Computed values

DFT-r2SCAN gives Fe<sub>3</sub>AuO [Cmcm, #63] a single-crystal elastic constant C11 of 256 GPa, a single-crystal elastic constant C12 of 113 GPa, a single-crystal elastic constant C13 of 101 GPa, a single-crystal elastic constant C22 of 289 GPa, a single-crystal elastic constant C23 of 119 GPa and a single-crystal elastic constant C33 of 243 GPa.

r2SCAN+rVV10 predicts that UB2O6 [C2/c] has a single-crystal elastic constant C11 of 266 GPa, a single-crystal elastic constant C12 of 88.4 GPa, a single-crystal elastic constant C13 of -15.2 GPa, a single-crystal elastic constant C22 of 282 GPa, a single-crystal elastic constant C23 of -22.3 GPa and a single-crystal elastic constant C33 of 48.2 GPa.

DFT-r2SCAN gives Y<sub>4</sub>Fe<sub>2</sub>Ga<sub>5</sub> [P2/m, #10] a single-crystal elastic constant C46 of 3.8 GPa.

r2SCAN+rVV10 gives InSiSe [R-3m, #166] a single-crystal elastic constant C11 of 101 GPa, a single-crystal elastic constant C12 of 30.2 GPa, a single-crystal elastic constant C13 of 13.7 GPa, a single-crystal elastic constant C33 of 46.2 GPa, a single-crystal elastic constant C44 of 12.6 GPa and a single-crystal elastic constant C14 of -1.1 GPa.

DFT-r2SCAN gives Sc<sub>3</sub>RhGa<sub>5</sub> [Amm2, #38] a single-crystal elastic constant C11 of 165 GPa, a single-crystal elastic constant C12 of 49.3 GPa, a single-crystal elastic constant C13 of 75.4 GPa, a single-crystal elastic constant C22 of 181 GPa, a single-crystal elastic constant C23 of 63.3 GPa and a single-crystal elastic constant C33 of 201 GPa.

r2SCAN+U gives FeNbO<sub>3</sub>F [P2<sub>1</sub>/m, #11] a single-crystal elastic constant C44 of 35.5 GPa, a single-crystal elastic constant C55 of 32.1 GPa, a single-crystal elastic constant C66 of 45.7 GPa, a single-crystal elastic constant C15 of -7.8 GPa, a single-crystal elastic constant C25 of -7.4 GPa and a single-crystal elastic constant C35 of -41.9 GPa.

r2SCAN+rVV10 predicts that Ba6As2PN [P21/c] has a single-crystal elastic constant C44 of 17.8 GPa, a single-crystal elastic constant C55 of 12.4 GPa, a single-crystal elastic constant C66 of 14.8 GPa, a single-crystal elastic constant C15 of 1.3 GPa, a single-crystal elastic constant C25 of 3.5 GPa and a single-crystal elastic constant C35 of -4.6 GPa.

DFT-r2SCAN gives Ag<sub>3</sub>BeF<sub>5</sub> [I4/mcm, #140] a single-crystal elastic constant C11 of 90.6 GPa, a single-crystal elastic constant C12 of 62.9 GPa, a single-crystal elastic constant C13 of 63.2 GPa, a single-crystal elastic constant C33 of 86.3 GPa, a single-crystal elastic constant C44 of 16.6 GPa and a single-crystal elastic constant C66 of 12.6 GPa.